Calculated properties

tetragonal Mg<sub>4</sub>Te<sub>3</sub>Se (space group P-4m2) / r2SCAN+rVV10 with independent particles and HSE06's gap, where absorption reaches 1 per μm / photon energy at α = 1 × 10⁴ cm⁻¹ 3.15 eV
rhombohedral KPt<sub>2</sub>S<sub>3</sub> (space group R-3m), gap: HSE06, wavelength: 1550, thickness: 500 / r2SCAN with independent particles and HSE06's gap, where absorption reaches 1 per μm / photon energy at α = 1 × 10⁴ cm⁻¹ 2.11 eV
rhombohedral Nd<sub>6</sub>NpO<sub>12</sub> (space group R-3) / an independent-particle absorption spectrum (r2SCAN, shifted to HSE06's gap) (remark: 0.38 eV above the gap) / photon energy at α = 1 × 10⁴ cm⁻¹ 4.07 eV
triclinic lithium ditungstate (Li<sub>2</sub>W<sub>2</sub>O<sub>7</sub>) (space group P-1), gap: HSE06, wavelength: 589, thickness: 500 / r2SCAN with independent particles and HSE06's gap, where absorption reaches 1 per μm (remark: by direct transitions alone, 0.10 eV above the indirect gap) / photon energy at α = 1 × 10⁴ cm⁻¹ 5.24 eV